First-principles data

crystal	space group	system	functional	remark	result
cubic yttrium sesquioxide	-	substitutional Si on the Y site paired with substitutional Al on the Y site, charge 0, spin 1/2, on the Y site with 6 O at a mean 2.28 Å and the Y site with 6 O at a mean 2.28 Å, about C1 symmetry, nucleus: O with 1 Si at 1.66 Å and 3 Y at 2.47 to 2.79 Å, 2.72 Å from the atom with the most spin	DD-PBE0 on HSE06 geometries	this charge is never the stable one	¹⁷O isotropic hyperfine coupling constant -35.9 MHz; A_dip(¹⁷O) (A∥ = A_iso + 2A_dip) -2.02 MHz; CQ(¹⁷O) -4.00 MHz; N↑ − N↓ in the atom's Voronoi cell 0.052 electrons
ferroelectric orthorhombic hafnium(IV) oxide	-	O vacancy defect paired with substitutional Y on the Hf site, charge +2, spin 1/2, on the O site with 3 Hf at a mean 2.10 Å, about C1 symmetry, nucleus: Y with 7 O at 2.17 to 2.82 Å, part of the defect, 2.34 Å from the atom with the most spin	DD-PBE0 on HSE06 geometries	the electron may be partly the host's own; the isotropic part lacks core polarization	⁸⁹Y Fermi contact coupling a_iso 1.02 MHz; ⁸⁹Y uniaxial hyperfine constant (A∥ − a_iso)/2 -0.65 MHz
ordered Mg₀.₅Zn₀.₅Se	P4̄m2, #115	substitutional Pd on the Mg site, ordered alloy	r2SCAN+rVV10 with HSE06 band edges	such peaks were too low in GaN	vertical emission energy for radiative hole capture by the -1 state 1.47 eV
hafnon (hafnium(IV) silicate)	-	substitutional Y on the Hf site paired with substitutional P on the Si site, most favourable atomic arrangement for each defect charge	HSE06	not checked against measurements	P_min (q = 0), lowest principal value of the elastic dipole tensor Pij (P > 0 for expansion) 5.7 eV; intermediate eigenvalue of the elastic dipole tensor in charge state 0 (positive for lattice expansion) 10.8 eV; highest principal component of the elastic dipole tensor, P_max (charge state 0, positive for expansion of the host) 10.8 eV
the gas-phase dissociative ionization e⁻ + Zr(SiH3)(NMe2)3 → Zr(SiH3)(NMe2)2 + NMe2⁺ (rearranged) + 2 e⁻	-	-	PBE0-D3(BJ)//ωB97X-D3(BJ)	not checked against measurements	thermochemical threshold at 0 K 9.77 eV
gaseous SeH(OtBu)	-	name: (tert-butoxo)hydridoselenium	G0W0@ωB97X-D3(BJ)//ωB97X-D3(BJ)	-	binding energy of occupied level 1 counted down from the HOMO, degenerate levels counted once 8.9 eV; binding energy of occupied level 2 counted down from the HOMO, degenerate levels counted once 10.3 eV; binding energy of occupied level 3 counted down from the HOMO, degenerate levels counted once 11.5 eV; binding energy of occupied level 4 counted down from the HOMO, degenerate levels counted once 12.5 eV; binding energy of occupied level 5 counted down from the HOMO, degenerate levels counted once 12.9 eV; binding energy of occupied level 6 counted down from the HOMO, degenerate levels counted once 13.2 eV
aqueous [Co(SO4)2(H2O)4]⁻	-	octahedral, singlet, ligand bound by 2 sulfuryl O; ligand, in any protonation state: sulfate	B3LYP-D4/C-PCM with no outer waters	-	r(O–H) for the most positive H 0.973 angstrom; zero-point energy correction 368.8 kJ mol⁻¹; cobalt coordination number (CN) 6
H-Si(110) surface with each top Si atom singly terminated	-	etch step (*Si)Si(OH)3 + H2O(g) + H2O(g) → *SiH + H2O(g) + Si(OH)4(g) (H2O breaking the last Si-Si back bond, with a second H2O as the proton's relay; once the site has reacted with 2 H2O), lateral cell size: 1.25 nm²	HSE06-D3(BJ)//r2SCAN+rVV10 with a CCSD(T) cluster correction	r2SCAN+rVV10 missed its lab check on barriers; a lower path may exist; in some methods the barrier is that of a needless saddle; may include the relief of strain in an etched pit; the relay never takes the proton	reverse barrier from an intermediate 3.73 eV
SiC	F-43m	Si on C's site at the C core of the 90° Shockley partial, Burgers vector 1/6⟨112⟩, line along ⟨110⟩, glide plane (111), core structure: glide set, with the double-period reconstruction, one defect per 12.3 Å of line	r2SCAN	this method missed its lab check in Si	segregation energy to the dislocation for charge state 0, sign chosen so that positive means attraction 3.10 eV; segregation energy to the dislocation for charge state +1, sign chosen so that positive means attraction 3.46 eV
Ir self-diffusion along the coincidence interface of Ir(111) with Ti-terminated TiN(111)	-	matched at 16:13 surface cells, rotated by 13.9°, TiN strained by 0.8% and 0.8%	RPBE	the same calculation in r2SCAN missed its lab check; an idealized interface	energy of formation of an Ir self-interstitial 4.38 eV
amorphous In-Ga-O with In:Ga = 3:1	-	O atom (bonded to 2 In and 1 Ga at 1.85 to 2.11 Å), pristine, quenched model 8	r2SCAN with semicore states	such values missed their lab check; a learned potential made the glass	nuclear quadrupole coupling constant C_Q of ¹⁷O 5.75 MHz
boundary diffusion of the substitutional-Pt/Ni-site-vacancy pair along the Σ3 (111) symmetric tilt boundary with [11̄0] tilt axis in CsCl-type NiAl	-	-	PBEsol	not checked against measurements; a lower path may exist	migration barrier along [11̄0] 2.58 eV; migration barrier along [112̄] 2.58 eV; minimum migration barrier over directions, relative to the bulk value -0.32 eV; migration barrier in the easiest direction minus the bulk's, plus the segregation energy -0.78 eV